Calculated properties

At the r2SCAN+rVV10 level, NaCuTe (space group P6_3/mmc, #194) shows a density ρ of 5.10 g/cc, a decomposition energy (negative if stable) of 23 meV/atom and a crystal binding energy relative to isolated atoms of 3.16 eV/atom.
According to DFT-r2SCAN, pyrochlore La2Hf2O7 (space group Fd-3m) has a density ρ of 7.93 g/cc, a decomposition energy (negative if stable) of -70 meV/atom and a crystal binding energy relative to isolated atoms of 7.53 eV/atom. Experiment gives La2Hf2O7 (Fd-3m) a density of 7.84 g/cm³ (pyrochlore).
At the DFT-r2SCAN level, ScMn6Ge6 (space group P6/mmm, #191) shows a density ρ of 7.32 g/cc, a decomposition energy (negative if stable) of 3 meV/atom, a crystal binding energy relative to isolated atoms of 3.88 eV/atom and a DOS at EF of 0.23 per eV per atom.
According to DFT-r2SCAN, NiGa35N36 (space group P3m1, #156) has a density ρ of 6.10 g/cc, a decomposition energy (negative if stable) of 23 meV/atom and a crystal binding energy relative to isolated atoms of 4.45 eV/atom.
According to DFT-r2SCAN, Bi3Nb12WO36 (space group P1) has a density ρ of 6.20 g/cc and a crystal binding energy relative to isolated atoms of 6.31 eV/atom.
According to DFT-r2SCAN, V2SiC (space group P6_3/mmc, #194) has a density ρ of 5.27 g/cc, a decomposition energy (negative if stable) of 41 meV/atom, a crystal binding energy relative to isolated atoms of 5.98 eV/atom and a DOS at EF of 0.47 per eV per atom.
According to DFT-r2SCAN, La2Ru3Ge5 (space group Ibam, #72) has a density ρ of 8.40 g/cc, a decomposition energy (negative if stable) of 14 meV/atom, a crystal binding energy relative to isolated atoms of 5.30 eV/atom and a DOS at EF of 0.18 per eV per atom.
According to DFT-r2SCAN, TlZrF5 (space group P21/c) has a density ρ of 6.18 g/cc, a decomposition energy (negative if stable) of -18 meV/atom and a crystal binding energy relative to isolated atoms of 5.21 eV/atom. In experiments on it, the density is 6.12 g/cm³ (single crystal).